Compound  Symmetry  Functional  Result
Cs2PdTe2  Immm  r2SCAN meta-GGA  calculated minimum direct band gap 1.505 eV
Sn6STe5  P-3m1  HISS+SOC  calculated energy band gap 0.00 eV